Compound; Symmetry; Case; Method; Result; lab value
Na3SnBi2; Cmcm; -; r2SCAN; heat of formation -0.32 eV per atom; -
zinc-blende CdS; F-43m; -; r2SCAN+rVV10; "shear modulus of elasticity 16 GPa; tensile modulus 44 GPa"; CdS (hexagonal, P63mc): shear modulus = 15 GPa (293 K, polycrystal average from single-crystal data), Young's modulus = 42 GPa (polycrystal, 293 K)
RhCu3Be4; Im-3m; (310) surface; r2SCAN; surface formation energy 2.19 J/m²; -
Cs2MgCd2Te4; Ibam, no. 72; temperature: 300; Boltzmann equation in PET-MAD, on a structure that the potential relaxed and DFT didn't; "directionally averaged lattice contribution to the thermal conductivity at room temperature (MLFF + BTE) 0.45 W m-1 K-1; lattice contribution to the thermal conductivity at room temperature, maximum over all directions (Boltzmann transport, machine-learnt potential) 0.49 W m-1 K-1; lattice contribution to the thermal conductivity at room temperature, minimized over direction (Boltzmann equation, ML interatomic potential) 0.37 W m-1 K-1; κL,max/κL,min at room temperature (MLIP, BTE) 1.33; isotopically pure mean κL at room temperature (MLIP, BTE) 0.45 W m-1 K-1; mode-averaged relative phonon linewidth ⟨Γ/ω⟩ (MLFF + BTE, 300 K) 3.85 %"; -